First-principles data

According to r2SCAN ΔSCF on r2SCAN+rVV10 geometries, a C atom (bonded to 3 F and C; one of 2 alike) of intact adsorbed hexafluoroacetylacetone (enol) on hydroxylated monoclinic HfO2(-111), with 2.3 terminal OH, 2.3 bridging OH and 2.3 H2O per nm² (coverage 0.76 per nm²) (remark: its lab check passed, but had no case like this; at best metastable, as a reacted form is lower; a bond of the surface opens) has a core-level C 1s binding energy (from the vacuum level of the adsorbate-free surface, calibrated to one measured line) of 296.80 eV.

According to r2SCAN ΔSCF on r2SCAN+rVV10 geometries, a C atom (in C8H17N2Ni; bonded to 2 N and C) of the adsorbed product of the step O-H* + Ni(iPr-amd)2 → O-Ni(iPr-amd)* + HiPr-amd (iPr-amd = N,N'-diisopropylacetamidinato) on α-cristobalite SiO2(101) surface with 4.9 single silanol groups per nm² (adsorption density 0.61 nm⁻²) (remark: its lab check passed, but had no case like this; the product may have lower forms; less sure, as electrons probably drifted into a level that the hole pulls down) has a core-level C 1s binding energy (from the vacuum level of the adsorbate-free surface, calibrated to one measured line) of 292.42 eV.